Computed values

Al2Os2YB in No. 123 was studied in PET-OMat-S (machine-learned potential), where its bulk modulus B equals 156 GPa. Mg4Zn4S7Se in P3m1 was studied in PET-OMat-S (machine-learned potential), where its bulk modulus B equals 59 GPa. Within MACE-MPA-0+D3(BJ) (machine-learned potential), Ga2Sr2Si2PN5 in No. 1 is found to have a bulk modulus B of 107 GPa. RbNaMgSe2 in I-4m2 was studied in PBEsol, where its bulk modulus B equals 20 GPa. Au3Co in No. 166 was studied in PBEsol, where its bulk modulus B equals 177 GPa. GaCd2AgTe4 in No. 31 was studied in PBEsol, where its bulk modulus B equals 44 GPa. AgNa2LaI6 in R3 was studied in PBEsol, where its bulk modulus B equals 19 GPa. Within MACE-MPA-0 (machine-learned potential), Nb4N4S3O in No. 1 is found to have a bulk modulus B of 102 GPa. Cd3Mg2Se3S2 in No. 8 was studied in r2SCAN, where its bulk modulus B equals 54 GPa. Hg4S2SeTe in No. 160 was studied in PBEsol, where its bulk modulus B equals 51 GPa. Within MACE-MPA-0 (machine-learned potential), Sn2Ir2Zn in No. 164 is found to have a bulk modulus B of 133 GPa. Within PET-OMat-S+D3(BJ) (machine-learned potential), BeNaSb in No. 129 is found to have a bulk modulus B of 43 GPa. Within BEEF-vdW, SnCdCu2Se3Te in No. 8 is found to have a bulk modulus B of 45 GPa. Sr3ZnGe3Si2 in P-62m was studied in MACE-MPA-0 (machine-learned potential), where its bulk modulus B equals 43 GPa. CaSnSSe in Pmm2 was studied in PBEsol, where its bulk modulus B equals 50 GPa. AlK2H5 in No. 123 was studied in HSE06, where its bulk modulus B equals 21 GPa. Cu2AgZn in P4/mmm was studied in HSE06, where its bulk modulus B equals 107 GPa. Pb2CGe in No. 115 was studied in PBEsol, where its bulk modulus B equals 58 GPa. RuMo3N4 in No. 164 was studied in PET-MAD-S 1.6 (machine-learned potential) (remark: doubtful: the cell is unstable against strain in DFT), where its bulk modulus B equals 268 GPa. IrRbCs2O6 in No. 225 was studied in PBEsol, where its bulk modulus B equals 38 GPa. Within PBEsol, SnNi2In in No. 123 is found to have a bulk modulus B of 131 GPa. Be2Si2As3P in No. 5 was studied in PET-OMat-S (machine-learned potential), where its bulk modulus B equals 80 GPa. Within r2SCAN, Ca2Pd4SiGeP2 in Amm2 is found to have a bulk modulus B of 114 GPa. Al2Cu2SeSTe2 in No. 5 was studied in PBEsol, where its bulk modulus B equals 67 GPa.